Calculated properties

1. lithium niobate-type zinc metagermanate: mTASK onset of strong absorption (10 per μm) 5.016 eV, reflectance at 589 nm 9.707 %, refractive index at 589 nm 1.905, extinction coefficient at 589 nm 0.000, refractive index at 193 nm 2.103, extinction coefficient at 193 nm 0.271
2. Au3Mo (I4/mmm, tetragonal): PET-OMat-S (machine-learned potential) formation energy 0.3 eV per atom